DFT results

KAgCl3 (C2/c), neutral vacancy on the Ag sublattice, pure-element reservoirs, 30-atom supercell
functional: vdW-DF
remark: doubtful: it includes the strain energy of another functional's geometry
formation energy: 2.30 eV

Zr3MoRh2 (P4/mmm), neutral Rh vacancy, 24-atom cell, from the pure elements
functional: r2SCAN
formation energy: 2.66 eV

Ag5Al4 (I4/mmm), (110) facet, slab thickness = 12.3 Å
functional: LDA
remark: doubtful: it includes the strain energy of another functional's geometry
specific surface energy: 1.17 J/m^2

TiNb2Cu (P4mm), (110) facet, slab thickness = 4.6 Å
functional: optB88-vdW
E_vac − EF: 4.06 eV